{"compound": "La2Ir4GeAs3", "space_group": "P-4m2", "system": "Ga substituting for Ge, 1 in 4", "method": "r2SCAN+SOC", "DOS within ~0.4 eV of EF [states/eV per atom]": 0.511}
{"compound": "Rh", "system": "substitutional Ir atom (Ir_Rh), 1 in every 27 substituted", "method": "r²SCAN", "DOS within ~0.4 eV of EF [states/eV per atom]": 1.343}
{"compound": "Pd2Si", "space_group": "P31m", "system": "Na substituting for Si (site 2 of 2), 1 in 9", "method": "rMGGAC", "DOS within ~0.4 eV of EF [states/eV per atom]": 0.287}
{"compound": "Ba4SrGaAl5", "space_group": "P-6m2, No. 187", "system": "Zn on the Ga site (Zn_Ga), 1 in every 4 substituted", "method": "HSE06", "DOS within ~0.4 eV of EF [states/eV per atom]": 0.546}
{"compound": "YCo2Zn10", "space_group": "C2/m", "method": "PBEsol", "remark": "doubtful: it relaxed to a cell whose proportions differ from the given one's by over 8%", "DOS within ~0.4 eV of EF [states/eV per atom]": 0.516, "DOS spin polarization near EF [%]": -21.99, "highest spin moment of any atom [μB]": 1.082}
{"compound": "La3Pt2CuIn3", "space_group": "P31m", "system": "Sr substituting for La, 1 in 9", "method": "PBEsol", "DOS within ~0.4 eV of EF [states/eV per atom]": 0.577}
{"compound": "Sc2Rh5P2", "space_group": "P4/mmm, No. 123", "system": "neutral B interstitial (B_i), cell size N_atoms = 36", "method": "optB88-vdW", "DOS within ~0.4 eV of EF [states/eV per atom]": 0.490}
{"compound": "Ni3AuO", "space_group": "Pm-3m, No. 221", "method": "PBEsol", "DOS within ~0.4 eV of EF [states/eV per atom]": 1.373}
{"compound": "BaMgCu2", "space_group": "R-3m, No. 166", "system": "Ag on the Mg site (Ag_Mg), 1 in every 8 substituted", "method": "PBEsol", "DOS within ~0.4 eV of EF [states/eV per atom]": 0.509}
{"compound": "Ga4Al4N5As3", "space_group": "Cm, No. 8", "method": "HSE06", "DOS within ~0.4 eV of EF [states/eV per atom]": 0.038}
{"compound": "CdSn3Te4", "space_group": "P4/mmm, No. 123", "method": "PBEsol", "DOS within ~0.4 eV of EF [states/eV per atom]": 0.191}
{"compound": "Cu2HgGeSe2Te2", "space_group": "C2, No. 5", "system": "Au on the Hg site (Au_Hg), 1 in every 4 substituted", "method": "PBEsol", "DOS within ~0.4 eV of EF [states/eV per atom]": 0.261}
{"compound": "SrTiSn3", "space_group": "P63/mmc, No. 194", "method": "optB88-vdW", "DOS within ~0.4 eV of EF [states/eV per atom]": 0.663}
{"compound": "Zr3Ti3Ge2P", "space_group": "P-62m, No. 189", "method": "HSE06", "DOS within ~0.4 eV of EF [states/eV per atom]": 0.284}
{"compound": "Hf2TaS5Te", "space_group": "P3m1, No. 156", "method": "SCAN+rVV10", "DOS within ~0.4 eV of EF [states/eV per atom]": 0.323}
{"compound": "Hf3Ru4Fe", "space_group": "P4/mmm, No. 123", "system": "neutral Hf on the Fe site (Hf_Fe), cell size N_atoms = 32", "method": "r²SCAN", "DOS within ~0.4 eV of EF [states/eV per atom]": 0.257, "DOS spin polarization near EF [%]": 14.25, "net spin magnetisation per cell [μB]": 13.5, "highest spin moment of any atom [μB]": 3.506}